Computed values

Compound	Space group	System	Theory	Remark	Result
(1 1 0)-oriented ordered In$_{0.5}$Al$_{0.5}$P surface	I$\bar{4}$2d	slab thickness = 8.0 Å	r2SCAN+D3(BJ)	-	E$_{vac}$ − E$_{VBM}$ 5.80 eV
Ag$_{4}$SbAs$_{3}$Se$_{4}$	Pm	-	WC	doubtful: it includes the strain energy of another functional's geometry	AgSbSe–AgAsSe mixing energy (Pnma endmembers as reference) -1.174 meV/atom
Ir$_{2}$Ni$_{4}$GaSi	P$\bar{4}$m2	Co substituting for Si (CoSi), substitution level 1/4	PBEsol+DMFT	-	largest paramagnetic-state d-shell local moment at long times 1.311 Bohr magnetons; largest unscreened (instantaneous) d-shell local moment 1.791 Bohr magnetons
Sr$_{3}$LaAg$_{2}$Zn$_{2}$	Cm	-	r²SCAN	-	heat of formation -0.23 eV/atom
IrAu$_{8}$	I4/mmm	Cu substituting for Au (CuAu) (next to 11 Au and 1 Ir), 6.25% Cu-doped	r²SCAN	-	unit-cell parameter a 8.587 Å; unit-cell parameter c 4.104 Å; average nearest-neighbor distance at the 12-coordinate dopant site 2.842 Å; ΔV$_{atom}$/V$_{atom}$ -1.732 %
Sr$_{2}$MgRhO$_{6}$	I4/m	neutral O vacancy (VO) (6-fold site), vs. pure elements, 30 atoms/cell	vdW-DF2	not the ground state; doubtful: it includes the strain energy of another functional's geometry	defect formation energy 1.70 eV
LaCu$_{2}$GeSi	I4mm	Bi substituting for Si (BiSi), substitution level 1/5	LDA	doubtful: it includes the strain energy of another functional's geometry	substitution energy E$_{sub}$ 0.83 eV
(1 1 0)-oriented Ba$_{2}$MgSO$_{6}$ surface	Fm$\bar{3}$m	slab thickness = 11.0 Å	LDA	-	E$_{vac}$ − E$_{CBM}$ 4.09 eV
(1 1 0)-oriented Ag$_{2}$In$_{3}$Sn$_{2}$ surface	C2/m	slab thickness = 8.4 Å	r²SCAN	-	mean nearest-neighbour distance 2.956 Å; slab thickness d between the centres of the outermost atoms 7.420 Å; shortest interatomic contact 2.786 Å
CoPt$_{5}$	-	slab cut parallel to the (110) plane, approximately 8 Å thick, {100} in cubic notation, with nickel replacing the outermost cobalt	GGA-PBEsol	-	electron work function 5.61 eV
K3F2Br	Immm	-	rev-vdW-DF2	doubtful: it includes the strain energy of another functional's geometry	heat of formation -2.53 eV/atom
La$_{3}$CoC$_{4}$	P$\bar{1}$	-	MS-PBEl	-	computed bandgap energy 0.00 eV